Computed values

r2SCAN run on Sr7CaMg2Zn6 (Fmm2) finished: density = 3.753 g/cm³, mean distance to the nearest neighbour = 3.305 Å, lattice constant a = 11.10 Å, lattice constant b = 15.75 Å, lattice constant c = 11.08 Å, mean distance from Sr to its 14 nearest neighbours = 3.639 Å